Formula, Case, Method, Result
gaseous HONO⁻, "doublet, anion of: nitrous acid", ωB97X-D3(BJ), Hirshfeld charge on the OH group -0.33 e; Hirshfeld charge on the N atom -0.24 e; Hirshfeld charge on the O atom that bears no H -0.43 e; Hirshfeld spin population on the OH group 0.05; Hirshfeld spin population on the N atom 0.61; Hirshfeld spin population on the O atom that bears no H 0.34
gaseous HO2⁻, "singlet, anion of: hydroperoxyl radical", ωB97X-D3(BJ), Hirshfeld charge on the OH group -0.30 e; Hirshfeld charge on the O atom that bears no H -0.70 e